Calculated properties

[r2SCAN meta-GGA] Cs2TeI6 [Fm-3m], (111) surface, 6.7 Å film: average nearest-neighbor distance = 3.187 Å, vertical distance between the film's topmost and bottommost nuclei = 3.432 Å, shortest interatomic distance = 2.963 Å
[DFT (PBE)] SSbScSeTe, free-standing 2D crystal: average nearest-neighbor distance = 2.707 Å, thickness excluding van der Waals radii = 6.844 Å, lattice parameter a = 4.038 Å, unit-cell parameter b = 6.990 Å, average distance between Se and its 3 nearest neighbours = 2.724 Å, average distance between S and its 3 nearest neighbours = 2.595 Å
[DFT (PBE)] ordered Hf0.25Ti0.75(1 1 0) surface [#47], 9.7 Å thick (remark: doubtful: the cells may differ in a second way, such as a distortion that only some of them made, so their differences needn't come from the stated change): average nearest-neighbor distance = 2.762 Å, vertical distance between the film's topmost and bottommost nuclei = 7.196 Å, shortest interatomic distance = 2.718 Å
[DFT (PBE)] CHfNTi(11-20) surface [#160], 9.5 Å thick: average nearest-neighbor distance = 2.099 Å, vertical distance between the film's topmost and bottommost nuclei = 7.894 Å, shortest interatomic distance = 2.003 Å
[DFT (PBE)] ordered Hf0.5Ti0.5N(1 0 0) surface [#129], 6.3 Å thick: average nearest-neighbor distance = 2.076 Å, vertical distance between the film's topmost and bottommost nuclei = 4.627 Å, shortest interatomic distance = 1.990 Å
[DFT (PBEsol)] Bi, (11-20) film, about 9 Å thick, with In for the outermost Bi: average nearest-neighbor distance = 3.065 Å, thickness excluding van der Waals radii = 6.387 Å, distance from a substituted site to the nearest host atom in the film = 3.108 Å
[rVV10] ordered GeS0.5Se0.5 [#11], free-standing 2D crystal, N = 2 layers: average nearest-neighbor distance = 2.509 Å, thickness excluding van der Waals radii = 7.940 Å, mean interlayer distance = 5.371 Å
[DFT (PBEsol)] WNbO4 [Cmmm], (010) surface, 10.6 Å film: average nearest-neighbor distance = 1.954 Å, vertical distance between the film's topmost and bottommost nuclei = 9.897 Å, shortest interatomic distance = 1.877 Å
[DFT (PBE)] β1-NiZn(1 1 0) surface, 9.6 Å thick: average nearest-neighbor distance = 2.492 Å, vertical distance between the film's topmost and bottommost nuclei = 7.870 Å, shortest interatomic distance = 2.441 Å
[DFT-LDA] LiNbO3-type lithium metatantalate(11-20) surface, 10.2 Å thick: average nearest-neighbor distance = 1.884 Å, vertical distance between the film's topmost and bottommost nuclei = 9.479 Å, shortest interatomic distance = 1.785 Å
[DFT (PBE)] CoMo2S4(0 0 1) surface [#12], 10.8 Å thick: average nearest-neighbor distance = 2.272 Å, vertical distance between the film's topmost and bottommost nuclei = 10.46 Å, shortest interatomic distance = 2.111 Å
[DFT (PBEsol)] AlCu(11-20) surface [#166], 6.9 Å thick: average nearest-neighbor distance = 2.532 Å, vertical distance between the film's topmost and bottommost nuclei = 5.610 Å, shortest interatomic distance = 2.463 Å
[DFT (PBE)] ordered LiTa0.5Nb0.5O3(11-20) surface [#148], 10.4 Å thick (remark: doubtful: the cells may differ in a second way, such as a distortion that only some of them made, so their differences needn't come from the stated change): average nearest-neighbor distance = 1.905 Å, vertical distance between the film's topmost and bottommost nuclei = 10.16 Å, shortest interatomic distance = 1.776 Å
[DFT (PBE)] CdZn4STe4 [Imm2], (100) surface, 4.3 Å film: average nearest-neighbor distance = 2.499 Å, vertical distance between the film's topmost and bottommost nuclei = 3.338 Å, shortest interatomic distance = 2.308 Å
[DFT (PBEsol)] ordered Cd0.2Hg0.2Zn0.6S(11-20) surface [#160], 5.9 Å thick: average nearest-neighbor distance = 2.313 Å, vertical distance between the film's topmost and bottommost nuclei = 4.533 Å, shortest interatomic distance = 2.244 Å
[DFT-LDA] TiTaGe2 [Amm2], (010) surface, 6.0 Å film: average nearest-neighbor distance = 2.579 Å, vertical distance between the film's topmost and bottommost nuclei = 4.366 Å, shortest interatomic distance = 2.546 Å